With PBEsol on HSE06 geometries, we obtain for the Al(Si)-Be(Si) associate in 4H-carborundum (4H polytype, charge -1, spin 1, on the hexagonal site of Si and the hexagonal site of Si, about C1 symmetry, nucleus: C with 3 Si at 1.86 to 1.87 Å, with the most spin) (remark: the ground state is unsure) an isotropic ¹³C hyperfine coupling a of 17.8 MHz, an axial ¹³C hyperfine coupling b (A∥ = a + 2b) of 15.6 MHz and a net spin on the atom (in its Voronoi cell) of 0.351 electrons.

Calculations on the Al(C)-Sn(C) associate in cubic diamond (carbon) (charge 0, spin 1/2, about Cs symmetry, nucleus: C with 2 C at 1.45 Å, 1 Al at 1.76 Å and 1 Sn at 2.13 Å, with the most spin) with PBEsol on HSE06 geometries yield an isotropic ¹³C hyperfine coupling a of 97.5 MHz, an axial ¹³C hyperfine coupling b (A∥ = a + 2b) of 39.8 MHz and a net spin on the atom (in its Voronoi cell) of 0.343 electrons.